{"formula": "WTiSeS3", "case": "sheet", "xc": "PET-OMat-S (machine-learned potential)", "energy of formation [eV per atom]": -0.9}
{"formula": "Cd2Cu5S7", "sg": "R3m", "xc": "PBEsol", "energy of formation [eV per atom]": -0.3}
{"formula": "HfVPtS6", "sg": "Cm", "xc": "r²SCAN+rVV10", "energy of formation [eV per atom]": -1.1}
{"formula": "Pd3Cu3Ga2", "sg": "Pmmm", "xc": "WC", "remark": "doubtful: it includes the strain energy of another functional's geometry", "energy of formation [eV per atom]": -0.4}
{"formula": "cubic Ba2CoO6Ru", "sg": "#225", "xc": "TM", "energy of formation [eV per atom]": -1.9}
{"formula": "Mg2LaInSi", "sg": "I4mm", "xc": "PET-MAD-S 1.6 (machine-learned potential)", "energy of formation [eV per atom]": -0.5}
{"formula": "YGaH6", "sg": "Fm-3m", "xc": "SevenNet-0 (machine-learned potential)", "energy of formation [eV per atom]": 0.0}
{"formula": "trigonal As2HfPb2Zr3", "sg": "#164", "case": "P-3m1 ordered phase, 0% dissimilar pairs", "xc": "PBEsol", "energy of formation [eV per atom]": -0.7}
{"formula": "orthorhombic ordered InP0.2Sb0.8", "sg": "#65", "xc": "r2SCAN", "energy of formation [eV per atom]": 0.1}
{"formula": "rhombohedral Ca3Pd8Pt", "sg": "#166", "xc": "r²SCAN+SOC", "energy of formation [eV per atom]": -0.6}
{"formula": "rhombohedral PtSSe", "sg": "#160", "case": "R3m ordered phase, 12% dissimilar pairs", "xc": "rev-vdW-DF2", "energy of formation [eV per atom]": -0.4}
{"formula": "orthorhombic Hg3S2Se2Zn", "sg": "#35", "xc": "mBEEF", "energy of formation [eV per atom]": -0.3}
{"formula": "cubic AgPd2Zn", "sg": "#225", "xc": "PBEsol", "energy of formation [eV per atom]": -0.3}
{"formula": "Y2OsNiGe4", "sg": "Amm2", "xc": "vdW-DF2", "energy of formation [eV per atom]": -0.4}
{"formula": "tetragonal InSn3", "sg": "#122", "xc": "HSE06", "energy of formation [eV per atom]": 0.1}
{"formula": "monoclinic HfS4Se4V2Zr", "sg": "#12", "xc": "rev-vdW-DF2", "energy of formation [eV per atom]": -1.1}
{"formula": "Ga4N3P", "sg": "Cm", "xc": "PBEsol", "energy of formation [eV per atom]": -0.4}
{"formula": "tetragonal B2LaTi2", "sg": "#139", "xc": "TM", "energy of formation [eV per atom]": -0.1}
{"formula": "BaAl2TiO6", "sg": "R-3", "xc": "MACE-MPA-0+D3(BJ) (machine-learned potential)", "energy of formation [eV per atom]": -3.2}
{"formula": "trigonal C3Pb7Si2", "sg": "#156", "xc": "PBEsol", "energy of formation [eV per atom]": 0.7}
{"formula": "AgAu2AsTe4", "sg": "I-42m", "xc": "SG4", "energy of formation [eV per atom]": 0.1}
{"formula": "orthorhombic BaCuZn2", "sg": "#63", "xc": "HSE06", "remark": "doubtful: it includes the strain energy of another functional's geometry", "energy of formation [eV per atom]": -0.2}
{"formula": "tetragonal As2GePb", "sg": "#122", "xc": "LDA", "remark": "doubtful: it includes the strain energy of another functional's geometry", "energy of formation [eV per atom]": 0.1}
{"formula": "monoclinic O4Ru2Yb", "sg": "#10", "xc": "r2SCAN", "energy of formation [eV per atom]": -1.5}
{"formula": "trigonal Cs2I6Ta", "sg": "#164", "xc": "r2SCAN", "energy of formation [eV per atom]": -1.2}
{"formula": "TaSn2S4Se2", "sg": "P3m1", "xc": "rev-vdW-DF2", "energy of formation [eV per atom]": -0.4}
{"formula": "Mg2TiGeO6", "sg": "C2/m", "xc": "PBEsol", "energy of formation [eV per atom]": -2.5}
{"formula": "tetragonal Si2Ti5Zn", "sg": "#139", "xc": "PBEsol", "energy of formation [eV per atom]": -0.4}
{"formula": "monoclinic Ag3OPTe3", "sg": "#8", "xc": "HSE06", "energy of formation [eV per atom]": -0.3}
{"formula": "CoNi2Cu3Sn6", "sg": "P3m1", "xc": "PBEsol", "energy of formation [eV per atom]": -0.2}
{"formula": "rhombohedral Bi2KO6Ru", "sg": "#146", "xc": "HSE06", "remark": "doubtful: it includes the strain energy of another functional's geometry", "energy of formation [eV per atom]": -1.1}
{"formula": "monoclinic AuCuK2Te2", "sg": "#12", "xc": "PBEsol+D3(BJ)", "energy of formation [eV per atom]": -0.5}